PET-MAD-S 1.6 (machine-learned potential) predicts that Sn₆Se₂TeS₃ in C2 (remark: doubtful: the cell and its end members may not have kept one structure) has a mixing enthalpy with respect to Immm Sn₃SeTe₂ and Immm Sn₃SeS₂ of 6.921 meV atom⁻¹.